Q: What does r2SCAN+rVV10 give for the removal of one surface atom as HfCl4(g) on initially bare a-HfO2 with 7.5 HCl adsorbed per nm² (1.20 nm² supercell) (remark: not checked against measurements; a rebuilt layer, which a real surface needn't reach; an upper bound; one patch of a glass that a learned potential made)?
A: The removal energy at the easiest site found, with any ligands taken from the surface is 1.28 eV.

Task: estimate the PBEsol at r2SCAN's lattice result for C on Si's site next to Hf on Si's site in beta-Si3N4 [P63/m] (charge -2, C1 symmetry, local vibrational mode: the highest of 2, mainly a stretch of N-C).
Answer: mode frequency (harmonic) 1475 cm-1

Q: What does r2SCAN+rVV10 give for a lone Ru adatom at a B step of Ru(0001) whose edge carries Ti in every third site, the step having a triangular microfacet (remark: this method missed its lab check on metal adatoms; the adatom is metastable, as it's lower once it enters or rearranges the surface; the program warned about an electronic state; functionals disagree on its spin; the slab's magnetism may be an artefact; the added element's arrangement is assumed)?
A: The adsorption energy of the adatom attached to the step from the lower terrace, free-atom reference (negative = bound) is -5.885 eV.

Task: estimate the r2SCAN result for Si [Fd-3m] (in tension along [110], other stresses relaxed).
Answer: true stress at 1% tensile strain 1.71 GPa, true stress at 2.5% tensile strain 4.14 GPa, true stress at 5% tensile strain 7.85 GPa, true stress at 7.5% tensile strain 11.1 GPa, true stress at 10% tensile strain 13.9 GPa and true stress at 12.5% tensile strain 16.2 GPa

Task: estimate the rev-vdW-DF2//r2SCAN+rVV10 result for the reaction O-SiMe3* + AlMe3 → O-AlMe2* + SiMe4 (inhibitor's displacement; following O-H* + SiMe3(NMe2) → O-SiMe3* + HNMe2; the grafted Si is bonded to one O of the surface) on silanol-terminated SiO2(101) in the α-cristobalite structure, α_OH = 4.9 OH/nm² (single silanols only) (1.63 nm² supercell) (remark: not checked against measurements).
Answer: transition-state energy relative to the adsorbed state 2.14 eV, TS energy vs. separated reactants 1.13 eV and ΔE‡_rev (adsorbed products) 2.33 eV

Task: estimate the r2SCAN ΔSCF on r2SCAN+rVV10 geometries result for an N atom (in C6H18N3Si; bonded to 2 C and Si) of reacted SiH(NMe2)3 (split into C6H18N3Si (on Ir) and H (on Ir)) on bare Ir(111) (coverage 0.98 per nm²) (remark: not checked against measurements; other products may be lower; the hole is probably overscreened in this small cell).
Answer: N 1s core-electron binding energy shift (ΔCEBE) from N attached to 2 C and one Si in gaseous (Me2N)3SiH, with the substrate's pre-adsorption work function φ added 0.29 eV and final-state (screening) part of the N 1s shift (relative to N bonded to 2 C and Si in gaseous SiH(NMe2)3, after adding the adsorbate-free surface's work function) -1.77 eV

Task: estimate the LDA + Landauer transport result for Co substituting for Al at the (211) twin boundary in θ-CuAl2 (2.71 solutes per nm² of boundary) (remark: the same calculation in r2SCAN missed its lab check on pure metals' clean boundaries; may include another fault beside the boundary; what a magnetic solute adds depends strongly on the functional; the functionals differ on the solute's moment; may not be converged; its magnetic state is unsure).
Answer: added area-specific resistance vs. the undoped boundary 0.438 fΩ m², area-specific resistance 1.29 fΩ m², mean electron reflectance 56.3 % and specific Landauer conductance (per unit area) 0.4373 ×10¹⁵ S/m²

Q: What does r2SCAN give for an H atom (neighbours Ga at 1.62 Å (which has 3 O), In at 2.21 Å (5 O); nearest O at 2.58 and 2.97 Å) at an O vacancy holding one H (charge +1; as H on metal; the missing O was bonded to 2 In and 1 Ga; nearest metals Ga at 1.8 Å, In at 2.2 Å, In at 3.0 Å, Ga at 3.7 Å and Ga at 3.7 Å) in a-InGaZnO4 (remark: such values missed their lab check, which had only other elements; a learned potential made the glass)?
A: The nuclear quadrupole coupling constant C_Q of ²H is 0.060 MHz and the EFG asymmetry parameter η is 0.35.

Task: estimate the harmonic transition-state theory on rev-vdW-DF2 result for the dissociation step *CH3NH2 → *CH3 + *NH2 on the (321) facet of Mo (remark: this method missed its lab check on barriers).
Answer: log10(k_f/s⁻¹) at 200 °C 2.6, log10(k_f/s⁻¹) at 300 °C 4.5, log10(k_f/s⁻¹) at 400 °C 5.8, log10 of the site-normalized backward rate constant in s⁻¹ at unit coverages, 300 °C -11.8 and log10 of the probability of reaction per surface impingement from the gas at 300 °C -0.5

Q: What does rev-vdW-DF2 give for Zr(CH2)(CH3) adsorbed on Si-terminated ZrSi2(021) (axes c < a < b)?
A: The net charge of the adsorbed species by Bader analysis is -0.21 e, the adsorption-induced work function shift Δφ for a surface area of 0.92 nm² per adsorbate is -0.47 eV and the highest-frequency harmonic mode of the adsorbate is 2982 cm-1.

Task: estimate the a collision-limit estimate on ωB97M-V//PBE0-D3(BJ) result for the gas-phase reaction PdCl → Pd + Cl (remark: not checked against measurements).
Answer: log10 of the upper-bound first-order rate constant (s⁻¹) in the high-pressure limit at 200 °C -16.0, log10 of the upper-bound first-order rate constant (s⁻¹) in the high-pressure limit at 300 °C -10.8 and log10 of the upper-bound first-order rate constant (s⁻¹) in the high-pressure limit at 400 °C -7.1

Task: estimate the r2SCAN+rVV10 result for a free-standing (111) film of 3 cation layers cut from polar orthorhombic (Pca21) ZrO2 (polar axis c, 1×2 cell, with 1 × (O²⁻ added on the positive face and O²⁻ taken off on the negative face) per 92 Å² cell) (remark: not checked against measurements).
Answer: average bond length of 2-fold coordinated O at the negative polar surface 2.01 Å, Bader charge averaged over O atoms bound to 2 cations on the face with negative polarization charge -1.27 e, average bond length of 3-fold coordinated O at the negative polar surface 2.16 Å, Bader charge averaged over O atoms bound to 3 cations on the face with negative polarization charge -1.34 e, average bond length of 4-fold coordinated O at the negative polar surface 2.19 Å and Bader charge averaged over O atoms bound to 4 cations on the face with negative polarization charge -1.35 e

Q: What does ωB97X-D3(BJ) give for gaseous AlH(SiH3)⁻ (singlet, anion of: hydrido(silyl)aluminium)?
A: The center–ligand internuclear distance R(Al–H) is 1.683 Å, the aluminum–silicon distance is 2.555 Å and the bond angle ∠(H–Al–Si) is 88 °.

Q: What does r2SCAN+rVV10 give for an I atom (bonded to Hf, and to Al of the surface) of intact adsorbed HfI4 on amorphous Al2O3 with 7.2 OH per nm² (coverage 0.90 per nm²) (remark: one small patch, and a learned potential made the glass; the surface is metastable, as it has a lower form; a bond of the surface opens)?
A: The d(I–Hf) is 2.92 Å, the d(I–Al_surf) is 2.81 Å and the height h above the top non-H atom of the adsorbate-free slab is 0.7 Å.

Task: estimate the r2SCAN-D4//ωB97X-D3(BJ) result for the gas-phase dissociation SiMe2Cl2 → SiMeCl2 + CH3 (remark: not checked against measurements).
Answer: bond dissociation energy (BDE) at 0 K 3.65 eV

Q: What does PBEsol + harmonic transition-state theory on rescaled RPBE geometries and vibrations give for F_i diffusion in cubic nickel [Fm-3m] (ferromagnetic phase) (remark: not checked against measurements; most of the impurity would be trapped at vacancies, so a measured diffusivity would be lower)?
A: The log10 diffusivity (m²/s, T = 100 °C) is -12.6, the log10 diffusivity (m²/s, T = 400 °C) is -9.8, the log10 diffusivity (m²/s, T = 800 °C) is -8.5, the apparent activation energy of the diffusion coefficient at 400 °C is 0.47 eV and the common logarithm of the diffusion frequency factor D₀ in m²/s at 400 °C is -6.3.

Task: estimate the ωB97M-V/SMD//B3LYP-D4 result for the intermediate in the aqueous oxidation of the Si-Si bond of Si(SiH3)2(OH)-SiH3 (a cluster model of silicon) by HO2⁻ (4 further explicit waters, etchant at 1 mol/L, multistep oxidation; at this point: adduct).
Answer: Si(central)–Si(leaving) Wiberg index 0.88, partial charge on the central Si from IAO population analysis 0.76 e and partial charge on the leaving silicon from intrinsic atomic orbital analysis 0.28 e

Q: What does harmonic transition-state theory on rev-vdW-DF2 give for the reaction Al(CH3CH(CH3)O)(N(CH3)2)2* → Al(CH3CH(CH3)O)(N(CH3)2)* + N(CH3)2* on Al-terminated Al3Ti(110) (remark: this method missed its lab check on barriers)?
A: The log10(k_f/s⁻¹) at 200 °C is 7.2, the log10(k_f/s⁻¹) at 300 °C is 8.4, the log10(k_f/s⁻¹) at 400 °C is 9.2, the log10 of the site-normalized backward rate constant in s⁻¹ at unit coverages, 300 °C is 6.4 and the log10 of the probability of reaction per surface impingement from the gas at 300 °C is 0.0.

Q: What does HISS + transition-state theory with r2SCAN prefactors give for H_i defect in amorphous In-Ga oxide, cation ratio In:Ga = 1:2 (S6 (180-atom structural model)) (remark: a learned potential made the glass; the activation energy is too high, to judge by measurements)?
A: The log10 defect diffusivity (cm²/s), 100 °C, E_F at conduction band minimum, trapping at q = -1 is -18.2, the log10 defect diffusivity (cm²/s), 200 °C, E_F at conduction band minimum, trapping at q = -1 is -14.7, the log10 defect diffusivity (cm²/s), 300 °C, E_F at conduction band minimum, trapping at q = -1 is -12.4 and the log10 defect diffusivity (cm²/s), 400 °C, E_F at conduction band minimum, trapping at q = -1 is -10.8.

Q: What does binary-encounter-Bethe (BEB) theory on Hartree-Fock orbitals with an ωB97M-V threshold give for gaseous SnH2Br2 (name: dibromodihydridotin) (remark: not checked against measurements)?
A: The total electron ionization cross section at 100 eV is 11.5 Å², the total electron ionization cross section at 200 eV is 8.47 Å², the total electron ionization cross section at 500 eV is 4.68 Å² and the total electron ionization cross section at 1000 eV is 2.77 Å².

Task: estimate the PBE0-D3(BJ)//ωB97X-D3(BJ) result for the gas-phase ion-pair formation e⁻ + SiMe2(OSiMe3) → SiMe(OSiMe3)⁺ + CH3⁻ + e⁻ (remark: not checked against measurements).
Answer: thermochemical reaction threshold ΔE(0 K) 9.88 eV

Task: estimate the PBE0-D3(BJ)//ωB97X-D3(BJ) result for the process e⁻ + CH2FCN → CH2FC⁻ + N (DEA, gas phase, product anion as loosely associated fragments) (parent molecule: fluoroacetonitrile) (remark: not checked against measurements).
Answer: thermochemical reaction threshold ΔE(0 K) 4.50 eV

Q: What does harmonic transition-state theory on r2SCAN+rVV10//rev-vdW-DF2 give for the surface reaction AlH(CH3)2Cl(ads) + TaCl4(ads) → Al(CH3)2Cl(ads) + TaHCl4(ads) on Al-terminated Al3Ta(110) (remark: the same calculation in rev-vdW-DF2 missed its lab check on barriers; the program warned about an electronic state; the barrier may be too low, as DFT didn't follow the whole path; a much lower path may exist)?
A: The log₁₀(k_1/s⁻¹), forward step, per site with θ = 1 for each adsorbed reactant, T = 200 °C is -5.3, the log₁₀(k_1/s⁻¹), forward step, per site with θ = 1 for each adsorbed reactant, T = 300 °C is -2.3 and the log₁₀(k_1/s⁻¹), forward step, per site with θ = 1 for each adsorbed reactant, T = 400 °C is -0.2.

Q: What does rev-vdW-DF2//r2SCAN+rVV10 give for the reaction Ru(EtCp)2 → C14H17Ru* + H* (by C-H scission, on the surface's metal atoms; Ru(EtCp)2 = bis(ethylcyclopentadienyl)ruthenium) at a full inhibitor layer of 1,3-dimethylimidazol-2-ylidene (bound by IMe → C5H7N2* + ½ H2; 3.4 per nm²), less one molecule per cell, on bare TiN(100) slab (surface cell area 1.78 nm²) (remark: not checked against measurements; a higher saddle may lie on the way; an unconfirmed saddle)?
A: The apparent activation energy relative to the separated reactants is 1.11 eV, the ΔE‡ (from the adsorbed state) is 1.91 eV and the change in transition-state energy on inhibition, inhibited minus uninhibited, most favourable site on each surface is 0.63 eV.